First-principles data

| Crystal | Space group | System | Theory | Result |
|---|---|---|---|---|
| TiNi2Al3 | P-3m1 | (10-10) surface, 7.2 Å film | DFT-LDA | density of states within about 0.2 eV of the Fermi level 0.876 states/eV per atom |
| LaAgCu | P6̄m2 | (112̄0) slab, 11.5 Å thick film | GGA-PBE | density of states within about 0.2 eV of the Fermi level 0.916 states/eV per atom |
| TiNbSi₄ | F222 | (110) slab, 8.3 Å thick film | PW91 | density of states within about 0.2 eV of the Fermi level 0.476 states/eV per atom |
| CrSn2 | P6222 | (0001) surface, 5.0 Å film | GGA-PBEsol | density of states within about 0.2 eV of the Fermi level 0.636 states/eV per atom; spin polarisation near the Fermi level -1.17 %; largest spin moment on one atom 3.264 μB |
| Hf4ZnSn | C2/m | (010) surface, 3.6 Å film | GGA-PBEsol | density of states within about 0.2 eV of the Fermi level 1.175 states/eV per atom |
| NbSTe | R3m | freestanding sheet, 2-layer-thick film | optB86b-vdW | density of states within about 0.2 eV of the Fermi level 1.052 states/eV per atom |
| gamma-MoC | P-6m2 | (11-20) surface, 4.4 Å film | DFT-LDA | density of states within about 0.2 eV of the Fermi level 0.694 states/eV per atom |
| FeB-type TiSi | Pnma | (001) slab, 5.0 Å thick film | RPBE | density of states within about 0.2 eV of the Fermi level 1.193 states/eV per atom |
| CoCuAl2 | Pmc21 | (010) surface, 15.3 Å film | vdW-DF-C09 | density of states within about 0.2 eV of the Fermi level 0.495 states/eV per atom |
| B2 NiAl | Pm3̄m | (110) slab, 8.2 Å thick film | GGA-PBE | density of states within about 0.2 eV of the Fermi level 0.509 states/eV per atom |
| Zr₃CN₂ | I4/mmm | - | GGA-PBEsol | density of states within about 0.2 eV of the Fermi level 0.260 states/eV per atom |
| rock-salt TiN | - | (110) slab, 5.9 Å thick film | DFT-LDA | density of states within about 0.2 eV of the Fermi level 0.496 states/eV per atom |